LDA gives ScGaN2 (space group P3m1) (at 6 GPa) an electron effective mass of 0.23 electron masses.
PBEsol gives Cs2NaNF6 (space group Fm-3m, No. 225) an electron effective mass of 1.49 electron masses.